First-principles data

Formula & System & Method & Remark & Barrier to migrate 10 Å from its lowest site [eV] \\
\hline
interstitial Ga in amorphous Al$_{2}$O$_{3}$ & q = +1 e, averaged over the simulation cells & r²SCAN+rVV10 on r²SCAN geometries & not checked against measurements; a learned potential made the glass; a lower path may be missing & 3.80 \\
interstitial Na in amorphous ZrO$_{2}$ & q = +1 e, averaged over the simulation cells & r²SCAN & not checked against measurements; a learned potential made the glass; a lower path may be missing & 3.08 \\
single K interstitial in amorphous sp² BN & q = +1 e, averaged over the simulation cells & r²SCAN+rVV10 on r²SCAN geometries & not checked against measurements; the glass is a bond-switching model; the guest binds to a flaw of the glass in some cells; may be too low, as a lower state was found; a saddle is unconfirmed; a lower path may be missing & 3.46 \\
an extra Pb atom in amorphous Al2O3 & charge +2, mean over cells & PBEsol on r²SCAN geometries & not checked against measurements; a learned potential made the glass; a lower path may be missing & 4.08 \\
an extra Na atom in amorphous Y2Si2O7 & charge +1, mean over cells & PBEsol on r²SCAN geometries & not checked against measurements; a learned potential made the glass; a lower path may be missing & 2.45 \\
an extra Cu atom in amorphous Al3O3N & charge +1, mean over cells & PBEsol on r²SCAN geometries & not checked against measurements; a learned potential made the glass & 2.40 \\
interstitial Cu atom in phosphosilicate glass with P/Si ratio 1/8 & q = +1 e, averaged over the simulation cells & HSE06 on r²SCAN geometries & not checked against measurements; the glass is a bond-switching model & 1.04 \\
interstitial Mo solute atom in hydrogen-containing amorphous silicon nitride (SiN:H, 20% H) & q = +1 e, averaged over the simulation cells & HSE06 on r²SCAN geometries & not checked against measurements; the glass is a bond-switching model; an electronic state is unsure; a lower path may be missing; a saddle is unconfirmed & 2.89 \\
interstitial Cu in amorphous La$_{2}$Si$_{2}$O$_{7}$ & q = 0 e, averaged over the simulation cells & HSE06 on r²SCAN geometries & not checked against measurements; a learned potential made the glass; charge or spin leaves the guest in some cells & 1.68 \\
interstitial Li in organosilicate glass (SiCOH) with a methyl-to-Si ratio of 1 & q = +1 e, averaged over the simulation cells & r²SCAN & not checked against measurements; the glass is a bond-switching model & 0.91 \\
one additional Na atom in an amorphous SiO$_{2}$ network carrying one OH group per six Si atoms & q = +1 e, averaged over the simulation cells & r²SCAN & not checked against measurements; the glass is a bond-switching model & 0.60 \\
an extra Mg atom in amorphous AlN & charge +2, mean over cells & r²SCAN+rVV10 on r²SCAN geometries & not checked against measurements; a learned potential made the glass & 2.79 \\